compound	symmetry	system	functional	result
Li2MgSiS4	I-4, No. 82	ε_biax = +1% in the (001) plane	HSE06	(001) out-of-plane strain -1.299 %
MoCoNi2Si5	Imm2	-1% biaxial strain in the (100) plane	PBEsol	electronic density of states near the Fermi level (within about 0.2 eV) 0.549 states/eV per atom; strain energy per atom 2.888 meV per atom; avg. in-plane stress (+ = tension) -3.448 GPa